DFT results

r2SCAN run on Cr4MgCuSe8 (space group F-43m, cubic) finished: G-modulus = 22.7 GPa, Young's modulus E = 61.7 GPa, Poisson's ratio = 0.36, density = 5.24 g/cm3, bulk modulus B = 74.2 GPa, universal anisotropy index (5G_V/G_R + K_V/K_R − 6) = 0.03
r2SCAN run on Zn3Ni4Ta (space group P4/mmm, tetragonal) finished: CIE 1976 lightness = 80, a* coordinate in CIELAB color space = -1, CIE b* = 9, C* (CIELAB color) = 9
r²SCAN+U run on Sr2Mn(BO3)2 (space group R-3m) finished: electron effective mass m* = 0.51 m₀
r²SCAN+U run on NiLa2BaO5 (space group Immm, orthorhombic) finished: K_0 = 122 GPa
r2SCAN run on EuH2 (space group Pnma, orthorhombic) finished: m_e* (DOS) = 1.4 m₀, effective density of states in the conduction band at room temperature = 4.4e+19 cm^-3, spacing of the two lowest conduction bands in the spin channel of the CBM = 0.00 eV, energy distance to the bottom of the conduction band of opposite spin = 0.48 eV, hole mass = 29 m₀, hole density-of-states effective mass = 30 m₀
r2SCAN run on Zn4AgY (space group P6/mmm, hexagonal) finished: width of the energy range where the principal components of Re ε differ in sign = 0.00 eV, average imaginary part of the interband relative permittivity (800–2500 nm) = 42
r²SCAN+rVV10 run on InSbTe2 (space group R3m) finished: imaginary part of the interband dielectric function at 0.5 eV = 3.6, imaginary part of the interband dielectric function at 0.75 eV = 9.3, imaginary part of the interband dielectric function at 1 eV = 21, imaginary part of the interband dielectric function at 1.25 eV = 45, imaginary part of the interband dielectric function at 1.5 eV = 57, imaginary part of the interband dielectric function at 2 eV = 44
HSE06 run on Sr2NaSbBr8 (space group P2/m, monoclinic) finished: computed electronic band gap = 3.3 eV
r2SCAN run on Sc3InO (space group Imma) (remark: metallic, and in good metals electrons carry most of the heat) finished: bulk/shear modulus ratio = 1.53, longitudinal wave velocity = 6.08 km s⁻¹, v_t = 3.59 km s⁻¹, mean sound speed = 3.98 km s⁻¹, characteristic Debye temperature Θ = 453 K, theoretical minimum κ_L = 1.1 W/m-K
r²SCAN+rVV10 run on ZrPaFrTe5 (space group Pmma, orthorhombic) finished: ΔH_f = -1.1 eV/atom
r²SCAN+rVV10 run on SnAuSe4 (space group C2/m, monoclinic) finished: volume-normalised absorption cross-section of a small spherical particle in water over 400–700 nm = 22 μm²/μm³, volume-normalised absorption cross-section of a small spherical particle in water over 700–1350 nm = 4.9 μm²/μm³
HSE06 run on RhHgAgF6 (space group P-31c, trigonal) finished: computed electronic band gap = 2.5 eV